Task: estimate the r2SCAN result for a Ga-on-Zn substitution (Ga_Zn) in Cu7Zn (Fm-3m, no. 225) (1/4 substitution).
Answer: unit-cell parameter a 7.208 Å, average nearest-neighbor distance at the 12-coordinate dopant site 2.554 Å and lattice volume change on a per-atom basis 0.327 %

Task: estimate the r2SCAN result for Au substituting for Zn (site 3 of 3) in Ca2PdZn4Si3 (P-4m2) (1 in 12).
Answer: unit-cell parameter a 4.122 Å, c lattice constant 10.58 Å, average nearest-neighbor distance at the 5-coordinate dopant site 2.645 Å and lattice volume change on a per-atom basis 1.401 %

Q: What does rVV10 give for Zr substituting for Pt in 1T-PtSe2 (P-3m1) (1 in 9)?
A: The unit-cell parameter a is 3.787 Å, the c lattice constant is 5.515 Å, the average nearest-neighbor distance at the 6-coordinate dopant site is 2.714 Å and the lattice volume change on a per-atom basis is 4.688 %.

Q: What does r2SCAN give for Ba2PdSn6 (P-3m1)?
A: The unit-cell parameter a is 7.046 Å, the c lattice constant is 6.119 Å, the density ρ is 6.901 g cm⁻³, the mean nearest-neighbour (NN) spacing is 2.951 Å and the shortest interatomic distance is 2.759 Å.